Calculated properties

crystal & symmetry & system & functional & remark & calculated band gap [eV] & observed \\
\hline
trigonal ScHfTaO₆ & P3̄1c, #163 & - & TPSS & - & 3.56 & - \\
In4AlP2Sb3 & C2 & - & DFT (LDA) & doubtful: the gap is so narrow that the bands may be crossed or inverted & 0.06 & - \\
monoclinic Sr₂RuFeS₆ & C2/m, #12 & - & DFT-PBEsol & - & 0.00 & - \\
La3CuHfS7 & P63 & - & M05-2X & - & 5.07 & - \\
10H-SiC & P3m1 & - & B3LYP & - & 3.66 & SiC (6H, P63mc): band gap = 3.02 eV \\
tetragonal EuSnSeTe & I4̄m2, #119 & - & DFT-PBEsol & - & 0.00 & - \\
tetragonal TeOCl₄ & I4/m, #87 & - & DD-RSH-CAM & - & 3.04 & - \\
CoPt2Ni9 & P-3m1 & +0.5% biaxial strain in the (0001) plane & hybrid DFT (HSE06) & - & 0.00 & - \\
AlGaSSe2 & Cc & - & GW (G0W0@r2SCAN) & - & 3.36 & - \\
rhombohedral K₂InBiI₆ & R3, #146 & - & LC-ωPBE & - & 6.93 & - \\
D022 niobium trialuminide & - & -1% biaxial strain in the (110) plane & HISS & - & 0.00 & unstrained NbAl3 (phase not stated): band gap = 0 eV (metallic, no gap) \\
vanadium dioxide(R) & - & - & vdW-DF-cx & - & 0.00 & VO2 (monoclinic M): band gap = 0.7 eV (approximate, insulating low-temperature phase) \\